Calculated properties

Q: What does GGA-PBE give for Ge2BiSbSe5 (Cm) (remark: doubtful: it includes the strain energy of another functional's geometry)?
A: The E$_{f}$ is -0.23 eV/atom.

Q: What does r2SCAN+D3(BJ) give for Mo2SSe3 (P-6m2)?
A: The density ρ is 6.451 g cm⁻³, the mean distance to the closest neighbouring atom is 2.495 Å, the unit-cell edge length a is 3.267 Å, the unit-cell edge length c is 25.67 Å and the ⟨d$_{NN}$⟩ (Mo site, 6-fold coordination) is 2.495 Å.